{"formula": "bare Ru(0001)", "case": "surface Ru atom (bonded to H and 9 Ru, and to C of the adsorbate; level with the adsorbate-free surface's top heavy atom; one of 4 alike) beside intact adsorbed RuCp2, coverage 0.99 per nm²", "xc": "RPBE ΔSCF on r2SCAN+rVV10 geometries", "remark": "its lab check passed, but had no case like this; partly dissociated, with a bond stretched by over 18%; at best metastable, as a reacted form is lower", "Ru 3d5/2 XPS peak position on a Fermi-referenced binding-energy scale calibrated with one measured line [eV]": 279.77, "XPS chemical shift of Ru 3d5/2 from the substrate component [eV]": -0.22}
{"formula": "intermediate in the aqueous cleavage of the Si-H bond of SiH(GeH3)2-H (a cluster model of SiGe) by F⁻", "case": "3 further explicit waters, etchant at 1 mol/L, associative path; at this point: adduct", "xc": "B3LYP-D4/C-PCM", "Si–H distance to the leaving group [Å]": 1.488, "Si-F bond length (entering group) [Å]": 1.905, "angle between the newly bound group and the leaving group at the reaction center [°]": 87}
{"formula": "β-Si3N4(0001) with 6.0 NH2 and 6.0 NH per nm²", "case": "N atom (in F4H3MoN2; bonded to H, N and Mo) of the adsorbed product of the step N-MoF5* + N2H4 → N-MoF4(NHNH2)* + HF (earlier: MoF6 binds at N-H and loses F as HF), coverage 0.67 per nm²", "xc": "r2SCAN ΔSCF on r2SCAN+rVV10 geometries", "remark": "its lab check passed, but had no case like this; the product may have lower forms", "initial-state part of BE(N 1s) − BE(substrate N 1s) [eV]": 2.62}
{"formula": "unmodified cobalt (0001)", "case": "ordered monolayer of the carboxylic acid C12H24O2 (R-COOH → RCOO* + ½ H2, R = undecyl), 3.81 molecules per nm², 1 per cell", "xc": "optB88-vdW on rev-vdW-DF2 geometries", "remark": "not checked against measurements; uncertain by about 0.2 μB", "Δμ_spin of the ferromagnetic slab (coated − uncoated) [μB per molecule]": -0.1}
{"formula": "amorphous Si:H at 10 at.% H concentration (cell composition H12Si108)", "case": "reaction Si-H + H2 → Si-H + H2 of one molecule with one Si-H bond, at one 1.5 Å bond picked for a low product, with the attacked Si bonded to 1 H and 3 Si, and the leaving H to 1 Si", "xc": "r2SCAN+rVV10", "remark": "not checked against measurements; a learned potential made the glass; some cells of the glass have a lower form; counted from a lower form of the glass", "energy of the pre-reaction complex relative to the gas-phase molecule and the bare glass [eV]": -0.13}
{"formula": "a-InGaZnO4 at a low density of 5.24 g/cm³", "case": "In atom (with a share of the trapped electrons; neighbours O at 2.27, 2.41 and 2.46 Å; nearest metal Ga at 3.30 Å; 2.51 Å from the defect) at interstitial H (charge -1; as a hydroxyl; nearest metals Zn at 2.5 Å, In at 2.5 Å, In at 2.6 Å, Zn at 2.6 Å and In at 3.6 Å)", "xc": "r²SCAN", "remark": "not checked against measurements; a learned potential made the glass; metals trap two of the electrons, and in HSE06 such forms are almost never as stable as charge +1; includes a lasting rearrangement of the glass; without the cell's charged background, about 0.2 eV higher per unit of positive charge; with the core hole its sign may differ", "In 1s binding energy shift without final-state effects, relative to the In average in the defect-free film [eV]": 0.18, "initial-state chemical shift of the In 1s XPS binding energy from the same atom's defect-free value [eV]": 0.17}
{"formula": "gaseous Al(allyl)3", "case": "name: tris(allyl)aluminium", "xc": "binary-encounter-Bethe (BEB) theory on Hartree-Fock orbitals with an ωB97M-V threshold", "remark": "not checked against measurements", "electron-impact ionization rate constant (Maxwellian EEDF, T_e = 2 eV) [m³/s]": 9.7e-16, "electron-impact ionization rate constant (Maxwellian EEDF, T_e = 3 eV) [m³/s]": 6.5e-15, "electron-impact ionization rate constant (Maxwellian EEDF, T_e = 5 eV) [m³/s]": 3.7e-14, "electron-impact ionization rate constant (Maxwellian EEDF, T_e = 10 eV) [m³/s]": 1.8e-13}
{"formula": "the gas-phase reaction GaH2(OtBu) → GaH2(OH) + Me2C=CH2", "xc": "ωB97M-V//PBE0-D3(BJ)", "remark": "not checked against measurements", "reaction enthalpy at 298 K [kJ/mol]": 57.7, "ΔG_r at 298 K and 1 bar [kJ/mol]": 6, "ΔG_r at 500 K and 1 bar [kJ/mol]": -30, "ΔG_r at 700 K and 1 bar [kJ/mol]": -65}
{"formula": "the reaction NbBr* + H* → Nb* + HBr* on Si-terminated NbSi2(10-12)", "xc": "harmonic transition-state theory on RPBE//rev-vdW-DF2", "remark": "the surface itself rearranges; only an estimate, as no saddle converged", "log₁₀(k_−1/s⁻¹), reverse step, per site with θ = 1 for each reacting adsorbate, T = 300 °C": 13.1}
{"formula": "CH2CHCCH/Mo(321)", "xc": "rev-vdW-DF2", "nearest-neighbour C_ads–Mo_surf distance [Å]": 2.17, "nearest-neighbour H_ads–Mo_surf distance [Å]": 2.12, "r_max(C–H), adsorbate-internal bonds [Å]": 1.14, "maximum C–C bond distance in the adsorbate [Å]": 1.46}
{"formula": "low quartz (SiO2)", "case": "K_{i}-C_{Si}, charge +1, atom: K with 8 O at 2.39 to 3.21 Å, 1 C at 2.95 Å and 3 Si at 3.02 to 3.05 Å, part of the defect", "xc": "HSE06 ΔSCF on r2SCAN geometries", "remark": "such values missed their lab check, which had only other elements", "K 2p XPS chemical shift vs. interstitial K (q = +1) [eV]": -0.14}
{"formula": "SiCl2F2 adsorbed on Si-terminated IrSi(011) (axes b < a < c)", "xc": "RPBE//rev-vdW-DF2", "remark": "the same calculation in rev-vdW-DF2 missed its lab check", "chemisorption or physisorption energy (negative if bound) [eV]": 0.23, "formation energy ΔE_f with respect to gaseous HF, SiH4, HCl and H2 [eV]": -3.46}
{"formula": "Pca2₁ ZrO2", "case": "clamped to the polar phase's (001) plane at -1% biaxial strain, in its own lowest orientation", "xc": "r²SCAN", "remark": "not checked against measurements", "energy relative to the polar o-phase (Pca2_1) film [meV per formula unit]": 0.0}
{"formula": "the reaction OH* → H* + O* on Ir(111) precovered with 5.8 O per nm²", "case": "1.03 nm² cell", "xc": "harmonic transition-state theory on rev-vdW-DF2", "remark": "this method missed its lab check on clean surfaces' barriers; the barrier may be too high, as the path starts above the reactants' lowest state", "log10(k_1/s⁻¹), forward step, T = 200 °C": -0.9, "log10(k_1/s⁻¹), forward step, T = 300 °C": 1.5, "log10(k_1/s⁻¹), forward step, T = 400 °C": 3.1, "log₁₀(k_−1/s⁻¹), reverse step, per site with θ = 1 for each reacting adsorbate, T = 300 °C": 3.1}
{"formula": "cubic RuAl", "sg": "Pm-3m", "xc": "RPBE on rescaled r2SCAN geometries", "remark": "not checked against measurements", "bulk Sharvin conductance per unit area in the [1-10] direction at 300 K [×10¹⁵ S/m²]": 1.33}
{"formula": "bare W(110) slab", "case": "reaction Mo(cht)(CO)3 → Mo(cht)(CO)3* (between the inhibitors; Mo(cht)(CO)3 = tricarbonyl(cycloheptatriene)molybdenum) at a full inhibitor layer of bis(dimethylamino)dimethylsilane (bound by SiMe2(NMe2)2 → SiC4H12N* + C2H6N*; 1.3 per nm²), 1.48 nm² cell", "xc": "rev-vdW-DF2//r2SCAN+rVV10", "remark": "not checked against measurements; the inhibitors move aside, over an unknown barrier; the top may be a constrained point on the way into the layer", "transition-state energy referenced to the reactants at infinite separation [eV]": 1.42, "activation energy E_a referenced to the adsorbed state [eV]": 1.93}
{"formula": "TiN(111) with a complete O monolayer at the would-be N positions and 1/3 ML of H bound to O", "case": "F atom (bonded to C; one of 6 alike) of intact adsorbed hexafluoroacetylacetone (enol), coverage 1.08 per nm²", "xc": "r2SCAN ΔSCF on r2SCAN+rVV10 geometries", "remark": "not checked against measurements; an idealized termination; a bond of the surface opens", "core-level F 1s binding-energy shift (relative to F bonded to C in gaseous Hhfac, 1.34 Å from its heavy neighbour, after adding the adsorbate-free surface's work function) [eV]": -2.97, "initial-state part of the F 1s shift (relative to F bonded to C in gaseous Hhfac, 1.34 Å from its heavy neighbour, after adding the adsorbate-free surface's work function) [eV]": -1.61, "final-state (screening) part of the F 1s shift (relative to F bonded to C in gaseous Hhfac, 1.34 Å from its heavy neighbour, after adding the adsorbate-free surface's work function) [eV]": -1.36}
{"formula": "V_O in amorphous In-Ga-Zn-O (In:Ga:Zn = 4:1:1 at. ratio)", "case": "mean over sites", "xc": "DD-PBE0", "remark": "a learned potential made the glass; not checked against measurements; only 8 of 28 sites gave a value; in r2SCAN it would probably ionise first at most sites; a larger cell would probably lower r2SCAN's barrier at most sites", "lowest single-hop barrier, charge 0, vacancy moving [eV]": 1.60}
{"formula": "O-deficient t-Hf0.75Zr0.25O2 (P42/nmc) with 1.56% of O sites vacant and uncompensated", "case": "stress-free, one quasi-random Hf24Zr8O63 cell", "xc": "HSE06 on r2SCAN+rVV10 geometries", "remark": "not checked against measurements", "highest occupied level relative to that of the polar Pca2_1 phase, aligned at the anions [eV]": 0.18, "CBM relative to the polar Pca21 phase's CBM, anion-aligned [eV]": 0.05}
{"formula": "SiFI(ads) → SiF(ads) + I(ads) on NiSi(111) with mixed Ni/Si termination", "xc": "harmonic transition-state theory on RPBE//rev-vdW-DF2", "remark": "the saddle has no imaginary mode on a rigid slab; the surface itself rearranges; the saddle is mainly another motion than the bond's breaking", "log₁₀(k_−1/s⁻¹), reverse step, per site with θ = 1 for each reacting adsorbate, T = 300 °C": 3.9}
{"formula": "HfZrO4", "sg": "P-1", "case": "interstitial Na, an ordered alloy", "xc": "HSE06", "remark": "a lower state may be missing; the carriers may be the host's own; the host's gap may be too narrow; this method missed its lab check", "transition level ε(+/0) measured from the VBM [eV]": 5.07, "transition level ε(+/0) measured down from the CBM [eV]": 0.37}
{"formula": "pristine anatase TiO2(101)", "case": "ordered monolayer of the thiol C4H10S (R-SH → RS* + H*, R = butyl, H* on a surface anion), 2.58 molecules per nm², 1 per cell", "xc": "optB88-vdW on rev-vdW-DF2 geometries", "remark": "not checked against measurements; protons moved, so the layer isn't quite the equation's product", "monolayer formation energy per molecule from the uncoated substrate and the vapor (negative values favorable) [eV]": -1.32}
{"formula": "monoclinic HfO2", "case": "point defect Ir_{i}, net spin 0 μB at charge +1 and 1 μB at charge 0", "xc": "HSE06", "remark": "one charge is never the lowest (negative U); the carrier changes its orbital on the way; from an extrapolated curve; such barriers missed their lab check, and real ones can be far lower", "classical barrier for electron capture at charge state +1 (configuration-coordinate diagram) [eV]": 0.14, "non-radiative electron-capture barrier by Marcus theory, starting from charge state +1 [eV]": 0.16}
{"formula": "bare bixbyite Sc2O3(111)", "case": "reaction Sc(acac)2* + Hacac(g) → Sc(acac)3* + H* (on O) at a top Sc atom (originally bonded to 5 O), 1.67 nm² cell", "xc": "HSE06-D3(BJ)//r2SCAN+rVV10", "remark": "not checked against measurements; a state may be metastable; the last uptake includes an O atom's return to its site", "ligand-uptake reaction energy [eV]": -0.85}
{"formula": "Mn4 cluster on Cu(111)", "case": "lowest form found, unreacted with the surface", "xc": "GGA-PBEsol", "remark": "the same calculation in r2SCAN+rVV10 missed its lab check", "cluster binding energy per atom vs. separated adatoms on the surface (positive = bound) [eV]": 0.33, "energy required to detach a single atom from the cluster onto the bare surface as an isolated adatom [eV]": 0.56, "binding energy per atom relative to free atoms (positive = bound) [eV]": 3.18, "ΔE of fission into supported clusters of size 2 and 2 [eV]": 1.09}
{"formula": "Si", "case": "point defect Pd_{Si}, charge -1, spin 1/2, about C1 symmetry, nucleus: Pd with 4 Si at 2.31 to 2.36 Å, part of the defect and with the most spin", "xc": "HSE06", "remark": "not the lowest state that a search found; the ground state is unsure", "Voronoi spin population of the atom [electrons]": 0.220, "s-orbital spin population in the atom's PAW sphere [electrons]": -0.001, "p contribution to the site's PAW-sphere spin magnetisation [electrons]": 0.033, "N_d↑ − N_d↓ in the atom's PAW sphere [electrons]": 0.089}
{"formula": "4.5×10²⁰ cm⁻³ P-doped SiC (polytype 3C, F-43m, Si-site dopant fraction 0.926%)", "case": "periodic array of neutral dopants, at the undoped r2SCAN lattice, no spin-orbit coupling", "xc": "LAK on r2SCAN geometries", "remark": "not checked against measurements", "E_F − E_C (undoped host with the same number of electrons in jellium) [eV]": 0.296}
{"formula": "6-atom Cu cluster on bare hexagonal La2O3(0001)", "case": "unreacted with the surface", "xc": "rev-vdW-DF2", "remark": "the same calculation in r2SCAN+rVV10 missed its lab check", "energy of the heaped or upright form less the flat-lying form [eV]": 0.28}
{"formula": "appearance of H⁺ from gaseous GeH3(NH2) under electron impact (co-products: GeH2(NH2) + 2 e⁻)", "xc": "r2SCAN-D4//ωB97X-D3(BJ)", "remark": "not checked against measurements", "0 K thermochemical limit for the reaction [eV]": 16.88}
{"formula": "single Rh adatom at a B-type step on Rh(111) with 50% Bi in the edge row, at every other site", "xc": "GGA-PBEsol", "remark": "the same calculation in r2SCAN+rVV10 missed its lab check on metal adatoms; the added element's arrangement is assumed; one such structure, met by chance", "free-atom-referenced adsorption energy once the atom has entered or restructured the surface [eV]": -6.765}
{"formula": "Si3H8_ads → SiH3SiH2SiH2_ads + H_ads on silicon-terminated CoSi2(111)", "xc": "optB88-vdW//rev-vdW-DF2", "remark": "the same calculation in rev-vdW-DF2 missed its lab check; an adsorbed state has a lower form, perhaps behind a barrier; the saddle is mainly another motion than the bond's breaking", "activation energy from the adsorbed reactant [eV]": 0.37}
{"formula": "the gas-phase ion-pair formation e⁻ + Bi(OMe) → Bi⁺ + OCH3⁻ + e⁻", "xc": "r2SCAN-D4//ωB97X-D3(BJ)", "remark": "not checked against measurements; an atom's spin-orbit lowering may be too small", "0 K thermochemical limit for the reaction [eV]": 8.18}